DFT results

PtAl in P213, free-standing 0.75 nm diameter [111] nanowire, 26 atoms per repeat, as Al13Pt13, 300 K, current along the wire
functional: PBEsol on rescaled r2SCAN geometries
remark: not checked against measurements; partly reconstructed from the ideal cut; very sensitive to the Fermi level
ballistic conductance at E − E_F = -0.2 eV: 1.44 G₀
ballistic conductance at E − E_F = -0.1 eV: 0.760 G₀
ballistic conductance at E − E_F = +0.1 eV: 1.92 G₀
ballistic conductance at E − E_F = +0.2 eV: 1.87 G₀